Computed values

| Crystal | Functional | Result |
|---|---|---|
| film of 1T'-MoTe₂(001) on trigonal MgI₂(0001) | r2SCAN+rVV10 | shortest distance across 4.00 Å; interface dipole 0.165 eV |
| film of hexagonal Ta₂GaC(0001) on orthorhombic InS(101) | r2SCAN+rVV10 | shortest distance across 2.48 Å; interface dipole 0.707 eV |
| film of tetragonal TiAl(001) on cubic BaSnO₃(100), fit 3 | r2SCAN+rVV10 | shortest distance across 2.02 Å; interface dipole 1.08 eV |
| film of fcc Al(100) on ferroelectric orthorhombic HfO₂(100), fit 2 | r2SCAN+rVV10 | shortest distance across 1.79 Å; interface dipole 0.406 eV |
| film of TaN(101̄0) (P6̄m2) on monoclinic ZrO₂(111̄), fit 2 | r2SCAN+rVV10 | shortest distance across 2.03 Å; interface dipole 0.313 eV |
| Fm-3m Ag(100) on Fd-3m ZnGa2O4(100) | r2SCAN+rVV10 | shortest distance across 2.21 Å; interface dipole -1.40 eV |
| film of tetragonal ZrAl₃(001) on cubic ZnS(110) | r2SCAN+rVV10 | shortest distance across 2.53 Å; interface dipole -0.344 eV |
| P63/mmc Mg(0001) on P63mc MoN(10-10), fit 3 | r2SCAN+rVV10 | shortest distance across 2.01 Å |
| film of rhombohedral PdCoO₂(011̄2) on cubic BAs(110) | r2SCAN+rVV10 | shortest distance across 1.45 Å; interface dipole 0.464 eV |
| film of fcc Th(100) on rock-salt MgO(100) | r2SCAN+rVV10 | shortest distance across 2.77 Å; interface dipole 1.80 eV |
| film of hexagonal Tc(101̄1) on hexagonal AlN(112̄0) | r2SCAN+rVV10 | shortest distance across 2.03 Å; interface dipole 0.744 eV |
| film of hexagonal Zr(0001) on cubic Li₃Sb(111) | r2SCAN+rVV10 | shortest distance across 2.88 Å; interface dipole 1.82 eV |